Calculated properties

Q: What does GFN1-xTB (tight binding) give for AlAs3GaIn (Cm) (-0.5% uniaxial strain along [001])?
A: The ΔE vs. the undeformed cell is 0.075 meV per atom and the σ_uniaxial (tensile > 0) is -0.207 GPa.

Task: estimate the DFT-PBE result for FeSTe (P2_1/c) (-1% uniaxial strain along [010]).
Answer: ΔE vs. the undeformed cell 1.095 meV per atom and σ_uniaxial (tensile > 0) -2.072 GPa

Task: estimate the DFT-PBE result for Hf2O8TiZr (P-42m) (-0.8% uniaxial strain along [100]).
Answer: ΔE vs. the undeformed cell 0.714 meV per atom and σ_uniaxial (tensile > 0) -2.417 GPa

Task: estimate the PET-OMAD-S (machine-learned potential) result for C3Hf2N3Zr4 (C2/m) (+2.4% biaxial strain in the (100) plane, other dimensions held).
Answer: ΔE vs. the undeformed cell 23.33 meV per atom and mean in-plane stress σ∥ (positive = tensile) 12.18 GPa

Q: What does PBE+D3(BJ) give for S4TiZr (P-3m1) (+2% biaxial strain in the (0001) plane)?
A: The ΔE vs. the undeformed cell is 7.039 meV per atom and the mean in-plane stress σ∥ (positive = tensile) is 3.095 GPa.

Task: estimate the MACE-MPA-0 (machine-learned potential) result for Bi3In4P (Amm2) (+1% uniaxial strain along [010]).
Answer: ΔE vs. the undeformed cell 0.220 meV per atom and σ_uniaxial (tensile > 0) 0.251 GPa

Q: What does MACE-MPA-0 (machine-learned potential) give for BeCdHgTe3 (P3m1) (+0.75% uniaxial strain along [1-100])?
A: The ΔE vs. the undeformed cell is 0.212 meV per atom and the σ_uniaxial (tensile > 0) is 0.282 GPa.

Q: What does EAM (force field) give for Al6TaTi (Cmmm) (-3% biaxial strain in the (001) plane, other dimensions held)?
A: The ΔE vs. the undeformed cell is 24.30 meV per atom and the mean in-plane stress σ∥ (positive = tensile) is -8.578 GPa.

Task: estimate the rigid-ion Morse (force field) result for O8SiTiZr2 (Cmmm) (-3% uniaxial strain along [100], other dimensions held).
Answer: ΔE vs. the undeformed cell 15.58 meV per atom and σ_uniaxial (tensile > 0) -15.78 GPa

Task: estimate the PET-OMAD-S+D3(BJ) (machine-learned potential) result for N3Sc2Y (P-3m1) (+1.6% uniaxial strain along [1-100]).
Answer: ΔE vs. the undeformed cell 3.287 meV per atom and σ_uniaxial (tensile > 0) 5.492 GPa

Q: What does GFN1-xTB (tight binding) give for Ga2In3P5 (I-4m2) (+1.2% uniaxial strain along [100])?
A: The ΔE vs. the undeformed cell is 0.903 meV per atom and the σ_uniaxial (tensile > 0) is 0.982 GPa.

Q: What does PET-OMat-S (machine-learned potential) give for PSbScTa (P-6m2) (+1.2% uniaxial strain along [1-100])?
A: The ΔE vs. the undeformed cell is 0.690 meV per atom and the σ_uniaxial (tensile > 0) is 0.921 GPa.

Task: estimate the GFN1-xTB (tight binding) result for GeSi5 (Pm) (+1.2% shear strain between [010] and [001]).
Answer: ΔE vs. the undeformed cell 0.406 meV per atom and σ_shear 0.478 GPa

Q: What does DFT-PBEsol give for AsCa2Cl (P3m1) (+1.5% biaxial strain in the (0001) plane)?
A: The ΔE vs. the undeformed cell is 2.486 meV per atom and the mean in-plane stress σ∥ (positive = tensile) is 0.968 GPa.

Task: estimate the DFT-PBE result for Ba2TiSnO6 (P4mm) (-0.5% biaxial strain in the (001) plane).
Answer: ΔE vs. the undeformed cell 0.706 meV per atom and mean in-plane stress σ∥ (positive = tensile) -1.433 GPa

Task: estimate the optB86b-vdW result for antiperovskite Ca3SnO (Pm-3m) (-0.75% biaxial strain in the (001) plane).
Answer: ΔE vs. the undeformed cell 1.024 meV per atom and mean in-plane stress σ∥ (positive = tensile) -0.971 GPa

Task: estimate the PET-OMAD-S (machine-learned potential) result for MgO2Zn (P-6m2) (-1.5% biaxial strain in the (10-10) plane).
Answer: ΔE vs. the undeformed cell 2.635 meV per atom and mean in-plane stress σ∥ (positive = tensile) -2.531 GPa

Q: What does DFT-PBEsol give for GaAlO3 (Cm) (+1% biaxial strain in the (001) plane)?
A: The ΔE vs. the undeformed cell is 2.012 meV per atom and the mean in-plane stress σ∥ (positive = tensile) is 3.532 GPa.

Q: What does PET-OMat-S+D3(BJ) (machine-learned potential) give for Cd2SSe (P3m1) (+1% biaxial strain in the (0001) plane)?
A: The ΔE vs. the undeformed cell is 1.482 meV per atom and the mean in-plane stress σ∥ (positive = tensile) is 0.857 GPa.

Task: estimate the PET-MAD-S 1.6+D3(BJ) (machine-learned potential) result for HgSe2Te2Zn3 (Pmm2) (+1% uniaxial strain along [100]).
Answer: ΔE vs. the undeformed cell 0.511 meV per atom and σ_uniaxial (tensile > 0) 0.605 GPa

Q: What does SevenNet-0 (machine-learned potential) give for HfO2 (Pca21) (-2% biaxial strain in the (001) plane)?
A: The ΔE vs. the undeformed cell is 12.49 meV per atom and the mean in-plane stress σ∥ (positive = tensile) is -9.048 GPa.

Task: estimate the DFT-r2SCAN result for Sr3V2O8 (R-3m) (+2.4% uniaxial strain along [0001]).
Answer: ΔE vs. the undeformed cell 3.903 meV per atom and σ_uniaxial (tensile > 0) 3.659 GPa

Task: estimate the DFT-PBEsol result for Ag3Al5 (Amm2) (+1.5% uniaxial strain along [001]) (remark: doubtful).
Answer: ΔE vs. the undeformed cell 0.833 meV per atom

Task: estimate the PET-OMat-S (machine-learned potential) result for As4Mg4RbSc (P2/m) (+1% biaxial strain in the (001) plane).
Answer: ΔE vs. the undeformed cell 1.398 meV per atom and mean in-plane stress σ∥ (positive = tensile) 0.907 GPa